Crystal & Case & Functional & Remark & Result \\
\hline
a free-standing (010) film of 6 cation layers cut from monoclinic (P21/c) ZrO2 & with 1 NH3 taken up on each face per 27 Å² cell & r2SCAN+rVV10 & not checked against measurements & mean bond length in cation layer 1 (counted from the surface, mean of both faces) 2.145 Å; mean bond length in cation layer 2 (counted from the surface, mean of both faces) 2.143 Å; mean bond length in cation layer 3 (counted from the surface, mean of both faces) 2.145 Å \\
freestanding (011)-oriented HfO2 thin film 8 cation layers thick, cut from the ferroelectric orthorhombic Pca2_1 phase & ε_biaxial = +3%, 1 OH⁻(ads) on P+ and 1 H⁺(ads) on P− per cell of area 39 Å², polar axis ∥ [001] & r2SCAN+rVV10 & not checked against measurements & mean bond length in cation layer 1 (counted from the polarization's positive face) 2.084 Å; mean bond length in cation layer 2 (counted from the polarization's positive face) 2.151 Å; mean bond length in cation layer 3 (counted from the polarization's positive face) 2.148 Å; mean bond length in cation layer 4 (counted from the polarization's positive face) 2.143 Å; mean bond length in cation layer 5 (counted from the polarization's positive face) 2.139 Å; mean bond length in cation layer 6 (counted from the polarization's positive face) 2.138 Å \\